First-principles data

CaAuF5 (P-1) by vdW-DF-cx (remark: doubtful) => CBM effective mass 3.97 m₀
Mg₃Zn₄S₇ (R3m, #160) by TASK => CBM effective mass 0.28 m₀
KRbLaYS4 (P2/m) by HSE06 (remark: doubtful) => CBM effective mass 0.58 m₀
Ga₄Se₃S (P6₃mc, #186) by HSE06+D3(BJ) => CBM effective mass 0.38 m₀
Na₂In₂OSe₃ (C2, #5) by HSE06 => CBM effective mass 0.24 m₀
BaSrAg₂SbAs (C2/m, #12) by r2SCAN (remark: doubtful) => CBM effective mass 0.32 m₀
AlB₄N₃P₂ (R3m, #160) by LAK => CBM effective mass 0.45 m₀
MgCdHgSe₃ (Cm, #8) by LDA => CBM effective mass 0.06 m₀
SrSiTeO6 (P-6c2) by PBEsol => CBM effective mass 0.54 m₀
In₂GaAs₂P (Cm, #8) by AK13 => CBM effective mass 0.08 m₀
Cs3HF2 (P-3m1) by PBEsol => CBM effective mass 0.48 m₀
K₂CdThTe₂S₂ (P2/m, #10) by HSE06 => CBM effective mass 0.53 m₀
SnSi₃O₈ (Pmmm, #47) by r2SCAN => CBM effective mass 0.38 m₀
LaTaN2S (P4mm) by r2SCAN => CBM effective mass 0.49 m₀
FrLi₃S₂ (P-3m1, #164) by r2SCAN => CBM effective mass 0.41 m₀
CaInAlCl5F (P1) by HSE06 => CBM effective mass 1.02 m₀
LiYTe2 (P-3m1) by r2SCAN => CBM effective mass 0.50 m₀
YScCu₂O₂S₂ (P4mm, #99) by PBEsol => CBM effective mass 0.37 m₀
Cs₃RbAu₂P₂ (Pm, #6) by r2SCAN => CBM effective mass 0.42 m₀
LaBiO2S (P21/m) by LDA => CBM effective mass 0.82 m₀
Au2Cu2TiS4 (I-42m) by v2-sregTM => CBM effective mass 0.50 m₀
KCsLi₂S₂ (P4mm, #99) by mBEEF => CBM effective mass 0.47 m₀
Al₄BN₅ (R3m, #160) by r2SCAN => CBM effective mass 0.39 m₀
AlAsO₄ (I4₁md, #109) by PBEsol => CBM effective mass 0.28 m₀
MgNb2O6 (P21/c) by r2SCAN (remark: doubtful) => CBM effective mass 1.65 m₀
MgZnHgCl₆ (Cm, #8) by r2SCAN+rVV10 => CBM effective mass 0.58 m₀
Sc₂Te₃ (P2₁/m, #11) by r2SCAN => CBM effective mass 0.64 m₀
Ca₂VO₃ (C2/m, #12) by HSE06 => CBM effective mass 0.86 m₀
BeCdSn2P4 (I-4) by r2SCAN (remark: doubtful) => CBM effective mass 0.25 m₀
Y₂InAlS₆ (R3, #146) by r2SCAN => CBM effective mass 0.79 m₀
LiOsCl₆ (P-1, #2) by PBEsol (remark: doubtful: the gap is so narrow that the bands may be inverted) => CBM effective mass 1.24 m₀
Mg₆ZnSe₃Te₄ (R3m, #160) by AM05 => CBM effective mass 0.17 m₀